| compound | symmetry | method | result |
|---|---|---|---|
| CsRbAg<sub>2</sub>Te<sub>2</sub> | P-3m1 | HSE06 | density 5.199 g/cm³; mean distance to the nearest neighbour 3.160 Å; lattice constant a 4.840 Å; lattice constant c 10.85 Å; mean distance from the Rb site to its 12 nearest neighbours 3.819 Å |
| Sn2ZnSSe2 | P3m1 | r²SCAN | density 4.304 g/cm³; mean distance to the nearest neighbour 2.577 Å; lattice constant a 3.900 Å; lattice constant c 28.86 Å; mean distance from the Sn site to its 4 nearest neighbours 3.009 Å |
| HfVW2 | F-43m | r²SCAN | density 15.16 g/cm³; mean distance to the nearest neighbour 2.769 Å; lattice constant a 6.396 Å; mean distance from the Hf site to its 8 nearest neighbours 2.769 Å |
| Ba<sub>2</sub>ZnO<sub>2</sub>BrCl | Cm | HSE06 | density 4.726 g/cm³; mean distance to the nearest neighbour 2.438 Å; lattice constant a 11.76 Å; lattice constant b 4.216 Å; lattice constant c 8.071 Å; β of the conventional cell 121.1 ° |